Simulation summary

a Si dangling bond (backed by two O and one Si) near the interface of SiO2 on Si0.75Ge0.25(110) strained to Si, 1.4 Å into the amorphous SiO2 from interface 1, total charge -1, reaction: Si-H → H in one of that atom's back bonds by HSE06 + transition-state theory with a kT/h prefactor (remark: one path at one site in one model; the bonds that change differ from those named; the reactants have a lower arrangement; this method missed its lab check) -> log10 k_f (k_f in s⁻¹, ZPE-corrected) at 125 °C 10.5, log10 k_f (k_f in s⁻¹, ZPE-corrected) at 400 °C 11.7
4H-SiC, pair made of P replacing Si and the C self-interstitial, ground-state configuration in each charge state by HSE06 (remark: the spin is unsure; not checked against measurements) -> ΔV_rel (q = +1, E_F = E_V) 10.4 Å3, V_rel (q = +1, E_F = CBM) 10.8 Å3, rate of change of the formation energy with equibiaxial tensile strain in (001), charge +1, Fermi level at the top of the valence band -277 meV/%, strain sensitivity of the defect formation energy under [100] uniaxial tensile stress, signed minimum over orientations (q = +1, Fermi level at VBM) -153 meV/%, max. dE_f/dε over orientations (uniaxial stress ∥ [100], tensile ε > 0, q = +1, E_F = E_VBM) -23 meV/%
Ti3SiC2 in P63/mmc, Sc migration by the vacancy mechanism, on Si's site, paired with a vacancy of Si by PBEsol on r²SCAN geometries (remark: the same calculation in r2SCAN missed its lab check) -> Q at fixed vacancy concentration 1.03 eV
hydroxylated rutile SnO2(110), with 4.7 terminal OH and 4.7 bridging OH per nm², reaction O-H* + SnEt4 → O-SnEt3* + C2H6 (first ligand exchange), 1.29 nm² cell by transition-state theory on HSE06-D3(BJ)//r²SCAN+rVV10 (remark: r2SCAN+rVV10 missed its lab check on barriers; other bonds change too; sensitive to the slab's thickness) -> log₁₀ of the first-order rate constant for reaction from the adsorbed state, in s⁻¹, at 100 °C -2.1, log₁₀ of the first-order rate constant for reaction from the adsorbed state, in s⁻¹, at 200 °C 1.0, log₁₀ of the first-order rate constant for reaction from the adsorbed state, in s⁻¹, at 300 °C 3.1, log₁₀ of the first-order rate constant for reaction from the adsorbed state, in s⁻¹, at 400 °C 4.5
gas-phase abstraction Rh(EtCp)(CO)2 + O → Rh(cyclo[C(CH2CH2)CHCHCHCH])(CO)2 + OH by transition-state theory with Eckart tunneling on PBE0-D3(BJ)//ωB97X-D3(BJ) (remark: not checked against measurements; overstated, as the saddle lies below the reactants) -> base-10 logarithm of the limiting high-pressure rate constant k_∞ in cm³ molecule⁻¹ s⁻¹ at 100 °C -9.3, base-10 logarithm of the limiting high-pressure rate constant k_∞ in cm³ molecule⁻¹ s⁻¹ at 200 °C -9.4, base-10 logarithm of the limiting high-pressure rate constant k_∞ in cm³ molecule⁻¹ s⁻¹ at 300 °C -9.8, base-10 logarithm of the limiting high-pressure rate constant k_∞ in cm³ molecule⁻¹ s⁻¹ at 400 °C -10.0
zircon-type HfSiO4, pair made of Al replacing Si and F replacing O, charge +1, spin 1/2, about C1 symmetry, nucleus: O with 1 Si at 1.63 Å and 2 Hf at 2.11 to 2.31 Å, 2.76 Å from the atom with the most spin by HSE06 -> atomic p spin population ρ_p (PAW sphere) 0.031 electrons
α-cristobalite SiO2(101) surface with 4.9 single silanol groups per nm², gain peak (mostly the symmetric C-H stretch of CH2 bonded to two C) in the infrared difference spectrum (after less before, reacting groups only, field normal to the surface, 20 cm-1 line width) of the step O-H* + SiMe3(NC4H8) → O-SiMe2(NC4H8)* + CH4, 1.6 nm² per periodic cell by r²SCAN+rVV10 (remark: not checked against measurements; the product may have lower forms) -> increase in infrared intensity per cell (equivalent single line of the same height) 6.4 km/mol
reaction Al(Me-amd)(C2H5)* → Al(Me-amd)* + C2H5* on Al/Cu-terminated θ-CuAl2(101), Me-amd: N,N'-dimethylacetamidinate by rev-vdW-DF2 (remark: this method missed its lab check) -> forward barrier E_a,fwd, referenced to the adsorbed reactant 0.67 eV
the gas-phase abstraction Nb(CH3)3Cl2 + CH3 → Nb(CH2)(CH3)2Cl2 + CH4 by transition-state theory with Eckart tunneling on ωB97M-V//ωB97X-D3(BJ) (remark: not checked against measurements) -> log10 of the reaction efficiency k/k_coll at 100 °C in the high-pressure limit -8.1, log10 of the reaction efficiency k/k_coll at 200 °C in the high-pressure limit -7.2, log10 of the reaction efficiency k/k_coll at 300 °C in the high-pressure limit -6.6, log10 of the reaction efficiency k/k_coll at 400 °C in the high-pressure limit -6.1
thermal ALD of Pt on Pt(111) from Pt(CH3)2(cod), then HI, then H2, doses: 10 Pa for 2 s then 100 Pa for 10 s then 100 Pa for 10 s, with 5 s purges, cod: 1,5-cyclooctadiene by a mean-field microkinetic model on rev-vdW-DF2 (worse than guessing on published processes) (remark: this model missed its lab check; the precursor already loosens a ligand as it lands; the model has no sink for the precursor's carbon, so any that stays limits growth; no growth of Pt, with solid C favoured; that may be false, as this functional puts deposition too far uphill) -> net Pt gain per ALD cycle at a substrate temperature of 200 °C 0.00 atoms/nm², net Pt gain per ALD cycle at a substrate temperature of 300 °C 0.12 atoms/nm²
gaseous GeHFCl, name: chlorofluorogermyl radical by binary-encounter-Bethe (BEB) theory on G0W0 levels//ωB97X-D3(BJ) (remark: this method missed its lab check) -> peak electron-impact TICS 7.96 Å²
InN in P6_3mc, wurtzite phase, under uniaxial tensile stress in the [0001] direction by r²SCAN -> separation of the indium–nitrogen neighbours most extended by the load at 18.8% applied tensile strain 2.580 Å, separation of the indium–nitrogen neighbours most extended by the load at 20% applied tensile strain 2.665 Å